First-principles data

Within PBE0-D3(BJ)/SMD//B3LYP-D4, the rupture of the Si–O bond of SiH2(SiH3)-OH, a molecular model of silicon, by HF in aqueous medium (3 additional explicit H₂O, etchant at 1 mol L⁻¹, associative reaction path) (remark: this method missed its lab check; in ωB97M-V/SMD it lies below a neighboring minimum, so is no barrier from that side) is found to have a G_rel of the 1st TS (Si–F formation with 2-fold H transfer, 25 °C, separated reactants as reference) of 54.2 kJ/mol and a relative Gibbs energy of TS2 (2 H transfers, 25 °C, separated reactants = 0) of 51.8 kJ/mol.

Within r²SCAN-D4//ωB97X-D3(BJ), the gas-phase dissociation CF3CH2OH → CF3CH2 + OH (parent molecule: 2,2,2-trifluoroethanol) (remark: not checked against measurements) is found to have a bond dissociation energy (BDE) at 0 K of 3.74 eV.

Y_Si in beta-silicon nitride (charge -2, spin 1/2, about Cs symmetry, nucleus: N with 3 Si at 1.71 to 1.76 Å, 3.25 Å from the atom with the most spin) was studied in DD-PBE0 on HSE06 geometries (remark: this charge is never the stable one), where its ¹⁴N isotropic hyperfine coupling constant equals 49.7 MHz, its nitrogen-14 anisotropic hyperfine parameter (A∥ − a)/2 equals 2.05 MHz, its ¹⁴N NQCC equals -1.96 MHz and its Voronoi atomic spin population ρ equals 0.078 electrons.

Within RPBE//rev-vdW-DF2, the reaction Ru(CO)4* → Ru(CO)3* + CO* on Al-terminated RuAl(100) precovered with 3.7 C2H5 per nm² (1.07 nm² cell) (remark: the layer rearranges into a higher form than its reference, and a lower one may exist) is found to have an Ea,app (from the gas-phase reactant) of 0.00 eV and an ETS(covered) − ETS(clean), both relative to the gas phase of 1.94 eV.

The reaction GeCl4(g) + H* → GeCl3* + HCl(g) (exchange with a surface group; the two bonds swap partners) at a surface Si atom on H/Si(110) (simulation cell of area 1.25 nm²) was studied in transition-state theory on rev-vdW-DF2//r²SCAN+rVV10 (remark: not checked against measurements), where its log10 of the number of barrier crossings per second per free site from the gas at 1 Torr and 400 °C equals -11.2, its log10 of the number of barrier crossings per second per free site from the gas at 1 Torr and 600 °C equals -8.0, its log10 of the number of barrier crossings per second per free site from the gas at 1 Torr and 800 °C equals -5.9, its log10 of the number of barrier crossings per second per free site from the gas at 1 Torr and 1000 °C equals -4.5, its log10 surface reaction rate constant (s⁻¹, from the adsorbed state, 400 °C) equals -2.4 and its log10 surface reaction rate constant (s⁻¹, from the adsorbed state, 600 °C) equals 1.2.

tetragonal (P42/nmc) HfO2 co-doped with 3.12 at.% Lu and 3.12 at.% Ta (cation basis) (σ = 0, single SQS configuration, Hf30LuTaO64) was studied in PBEsol (remark: not checked against measurements), where its computed E_gap (counting any defect levels) equals 3.91 eV.

Within r2SCAN, O-vacancy defect in an a-Ga-Zn-O film composition of Ga:Zn = 1:5 (atomic) (simulation cell of 150 atoms, sample ID 5, Fermi level at the conduction band bottom, energies vs. ½O2) (remark: a learned potential made the glass; not checked against measurements) is found to have a formation energy at the most stable site in charge state +2 of 2.74 eV and a formation energy at the most stable site in charge state 0 of 3.03 eV.

the reaction Ni(CH2CHCH2)(a) → Ni(CH2CHCH)(a) + H(a) on δ-Ni2Si(100), Ni termination, b < a < c axis convention was studied in optB88-vdW//rev-vdW-DF2 (remark: the same calculation in rev-vdW-DF2 missed its lab check), where its energy barrier for the surface reaction from the adsorbed initial state equals 0.85 eV.

Within r²SCAN+rVV10, Pt(MeCp)Me3 adsorbed on Si0.5Ge0.5(100)-(2×1), with one H on each dimer atom (molecular adsorption, coverage 0.82 nm⁻²) (remark: one random arrangement of the alloy) is found to have a total Bader charge summed over the adsorbate atoms, net of nuclear charge of -0.01 e and a vacuum energy level shift on adsorption of -0.22 eV.

the reaction SiHF3* → SiHF2* + F* on Si-terminated NbSi2(10-12) was studied in harmonic transition-state theory on rev-vdW-DF2 (remark: this method missed its lab check on barriers), where its log10 of the forward rate coefficient in s⁻¹ at 200 °C equals 8.8, its log10 of the forward rate coefficient in s⁻¹ at 300 °C equals 9.3, its log10 of the forward rate coefficient in s⁻¹ at 400 °C equals 9.7, its log10 of the reverse rate constant in s⁻¹ at 300 °C, per site at unit coverages equals 8.0 and its log10 of the probability of reaction per surface impingement from the gas at 300 °C equals -4.0.

An O atom (bonded to 1 In and 2 Ga at 1.85 to 2.15 Å) in amorphous In-Ga-Zn oxide (In:Ga:Zn = 2:3:1) (defect-free, quenched sample 1) was studied in HSE06 on r²SCAN geometries (remark: such values missed their lab check; a learned potential made the glass), where its ¹⁷O C_Q equals 5.18 MHz.

cleavage of the Fe(CO)3–N2 bond in gas-phase Fe(CO)3(N2) was studied in r²SCAN-D4//ωB97X-D3(BJ) (remark: not checked against measurements), where its bond dissociation energy (BDE) at 0 K equals 0.87 eV.

Within r²SCAN-D4/SMD//B3LYP-D4, the aqueous reaction HF + Zn(OH)(OSn(OH)3)(H2O)2 → SnF(OH)3 + Zn(OH)2(H2O)2 (undissociated molecules at 1 mol/L in pure water, no explicit solvent) (remark: checked against only a few measurements; the continuum hydrates HF too weakly) is found to have a ΔrG(25 °C) of -22.7 kJ/mol.

Within PBEsol on r²SCAN geometries, an extra Na atom in organosilicate glass (SiCOH) with one methyl group to three Si (charge +1, mean over cells) (remark: not checked against measurements; the glass is a bond-switching model) is found to have a barrier to diffuse 10 Å from its lowest-energy site of 0.58 eV.

H2O adsorbed on hydroxylated wurtzite ZnO(10-10), with 3.0 terminal OH, 3.0 bridging OH and 3.0 H2O per nm² (molecular adsorption, coverage 0.75 nm⁻²) was studied in r²SCAN+rVV10, where its slab deformation energy equals 0.45 eV, its deformation energy of the adsorbate equals 0.04 eV, its E_int between the deformed adsorbate and surface equals -1.15 eV, its nonlocal dispersion contribution to the adsorption energy equals -0.11 eV, its change in zero-point energy upon adsorption equals 0.11 eV and its largest harmonic wavenumber of the adsorbed species equals 3768 cm-1.

Co_i in zinc selenide (ZnSe) was studied in HSE06 (remark: a lower state may be missing; a further charge may be stable; this method missed its lab check), where its highest thermodynamically stable charge state equals 2 e and its lowest stable defect charge state equals 0.00 e.

4H-SiC (P63mc) with Bi on 6.25% of the Si sites (3.0×10²¹ cm⁻³) (periodic array of neutral dopants, site beside 4 C (quasi-cubic), at the undoped r2SCAN lattice, site symmetry 3m, no spin-orbit coupling) was studied in r2SCAN (remark: not checked against measurements; another form is close in energy, and other methods may prefer it; its carriers are neither clearly free nor bound; the conduction band edge is ill-defined), where its ΔE of the lowest split CBM level (doped minus undoped) equals -0.930 eV, its spectral weight of the lowest level of the split conduction band edge equals 12 %, its shift with doping of the next-to-lowest level of the split conduction band minimum (CBM) equals -0.136 eV, its spectral weight carried by the second-lowest level arising from the conduction-band-edge splitting equals 63 %, its energy shift upon doping of the third-lowest level of the split conduction band minimum equals -0.014 eV and its spectral weight of the third-lowest level into which the conduction band edge splits equals 14 %.

Within ωB97X-D3(BJ), the gas-phase oxidative addition Rh(C2H4)(acac) + HCl → RhH(C2H4)(acac)Cl (acac: acetylacetonate) (remark: a species has a lower, rearranged form) is found to have a ΔrS(298 K, 1 bar) of -146.6 J/(mol K) and a zero-point energy correction to the reaction enthalpy of 11.1 kJ/mol.

Within transition-state theory on r²SCAN+rVV10 (no better than guessing on published processes), the initial uptake of MoCl5 after the inhibitor 2,2,6,6-tetramethyl-3,5-heptanedione (enol) (100 Pa; a full layer wherever it stays) on bare W(110) versus amorphous Si3N4 with surface densities of 4.3 nm⁻² NH2 and 4.3 nm⁻² NH (gas-phase precursor at a pressure of 10 Pa) (remark: this method missed its lab check on sticking probabilities; first steps on ideal surfaces, not a film's selectivity; one patch of a glass that a learned potential made; the slab has a lower form; this approach missed its lab check on selectivity; uptake on Si3N4 may be too high; uptake on W(110) may be too high) is found to have a log10 uptake rate on W(110) minus log10 uptake rate on Si3N4 at 250 °C of 0.0, a log10 uptake rate on W(110) minus log10 uptake rate on Si3N4 at 400 °C of 0.1 and a log10 uptake rate on W(110) minus log10 uptake rate on Si3N4 at 550 °C of 0.5.

Within LC-ωPBE-D3(BJ)/SMD//B3LYP-D4, the aqueous oxidation of the Ge-H bond of Ge(SiH3)2F-H (a cluster model of SiGe) by H2O2 (3 further explicit waters, etchant at 1 mol/L, a second alternative to the lowest path found, multistep oxidation) (remark: this method missed its lab check; rough, as a constrained structure stands in for a saddle; a closed shell was kept, though an open one is lower; ωB97M-V's barriers for Ge and SiGe are far above those from measured etch rates) is found to have an overall free-energy barrier ΔG‡ (25 °C, largest climb from the reactants or any earlier minimum) of 196.2 kJ/mol.

Within LDA, P42/nmc tetragonal Hf0.5Zr0.5O2, Sr on 3.12% of cation sites, compensating O vacancies on 1.56% of O sites (polar-phase (001) in-plane lattice, ε∥ = 0%, this phase in its lowest-energy epitaxial orientation, single quasirandom Zr16Hf15SrO63 supercell) (remark: the same calculation in r2SCAN+rVV10 missed its lab check; the tetragonal cell is distorted, and is tetragonal only on average) is found to have a mean static dielectric constant at fixed strain of 32.0, a static κ normal to the film at fixed strain, in-plane fourfold axis of 39.8, a smallest principal static relative permittivity, strain-clamped of 21.3, a middle eigenvalue of the static dielectric tensor at fixed strain of 31.7 and an ε_max^S (static, largest principal value) of 42.9.

Within unimolecular rate theory on ωB97M(2)//PBE0-D3(BJ), gaseous SiF2I2 (10 Pa in 100 Pa of N2) (remark: the same calculation in ωB97M-V missed its lab check on main-group rates) is found to have a log10 of an upper bound on the total one-step unimolecular decomposition rate in s⁻¹ at 100 °C of -27.2, a log10 of an upper bound on the total one-step unimolecular decomposition rate in s⁻¹ at 200 °C of -18.5, a log10 of an upper bound on the total one-step unimolecular decomposition rate in s⁻¹ at 300 °C of -12.9, a log10 of an upper bound on the total one-step unimolecular decomposition rate in s⁻¹ at 400 °C of -9.1 and a minimum possible temperature for the overall single-step unimolecular decomposition rate to reach 0.01 s⁻¹ of 745 °C.

AlN with 8.33% cation-site In doping in the layered-hexagonal (h-BN-type) phase, layers held planar (Al44In4N48 SQS supercell, one configuration, coherent with wurtzite (0001) at 0% biaxial strain) was studied in r²SCAN+rVV10, where its average Bader charge of Al equals 2.52 e, its average Bader charge of In equals 1.64 e and its average Bader charge of N equals -2.45 e.

Within PBEsol, Li_i in gallium nitride (GaN) (q = +1) is found to have a d(Li–N) for the 4th–6th nearest N atoms of 2.58 Å and a Li–N stretching force constant for the 4th to 6th nearest N atoms of -0.8 eV/Å².

the gas-phase reaction Si(NMe2)3(OtBu) → Si(NMe2)3 + OtBu was studied in PBE0-D3(BJ), where its Si-O bond length to the leaving ligand in the reactant equals 1.639 Å, its total Wiberg-Mayer bond order to the leaving ligand equals 0.76, its relaxed force constant of the breaking bond equals 438 N/m, its QTAIM charge of the leaving ligand in the reactant equals -0.82 e and its De (frozen fragment geometries) equals 505 kJ/mol.

Within r2SCAN, polar orthorhombic (Pca21) HfO2 with Ce on 6.25% of the cation sites (ε = 0% (biaxial), (111) film, Hf30Ce2O64 SQS supercell, uniform P reversal, oxygen moving across the cation planes via a Pbcm structure) (remark: not checked against measurements) is found to have a polarization switching barrier of 179.7 meV per formula unit, an energy offset of the reversed-polarization state from the starting state, without dopant migration of -0.1 meV per formula unit and a spontaneous polarization Ps (half the switched charge along c) of 70.7 μC cm⁻².

Within PBEsol on HSE06 geometries, Al_Si in 4H-silicon carbide (4H polytype, charge 0, spin 1/2, on the hexagonal site of Si, about C1 symmetry, nucleus: Si with 4 C at 1.86 to 1.90 Å, 1.86 Å from the atom with the most spin) (remark: the cell is far too small for this state; sensitive to the k-mesh; rough, as it's sensitive to the k-mesh; the isotropic part lacks core polarization) is found to have an isotropic hyperfine interaction with the ²⁹Si nucleus of 5.83 MHz and a ²⁹Si dipolar hyperfine coupling T (A∥ = a_iso + 2T) of -1.00 MHz.

an adlayer of NH on Si-terminated Mo5Si3(110) (1.01 nm² cell) was studied in rev-vdW-DF2 (remark: not checked against measurements; the surface itself rearranges; at best metastable in rev-vdW-DF2), where its average formation energy per adsorbed species at 19.9 per square nanometre, relative to NH3 and H2 in the gas phase equals 0.13 eV.

Within scalar-relativistic CCSD(T), the Fe–Cu pair (neutral atoms, isolated) (lowest-energy spin-unrestricted solution found) (remark: unlike r2SCAN's) is found to have a twice the total spin projection (2S_z) at 0.5 Å of 3.

a Si dangling bond (backed by three O) near the interface of SiO2 on the polar faces of 4H-SiC (4.6 Å into the amorphous SiO2 from interface 1, the Si face, (0001), of 4H-SiC against SiO2, total charge 0, reaction: Si• + HF → Si-F + H) was studied in r2SCAN (remark: one path at one site in one model; the released atom ends up bonded, not free; an end point may not be fully relaxed; more than one step, with one saddle converged; not checked against measurements), where its back-reaction barrier, Eb,rev equals 4.14 eV.

Within PBEsol on HSE06 geometries, V_Sr in tetragonal strontium titanate (I4/mcm) (charge -1, spin 1/2, about C1 symmetry, nucleus: Sr with 12 O at 2.55 to 3.03 Å, 3.03 Å from the atom with the most spin) (remark: this charge is never the stable one; some of the distortion may be the host's own) is found to have a ⁸⁷Sr quadrupole coupling e²Qq/h of 7.90 MHz and a Voronoi atomic spin population ρ of -0.002 electrons.

Within B2GP-PLYP-D3(BJ)//ωB97X-D3(BJ), ion-pair production in the gas phase (e + BHBr → BBr⁺ + H⁻ + e) (remark: not checked against measurements) is found to have a thermochemical threshold at 0 K of 11.81 eV.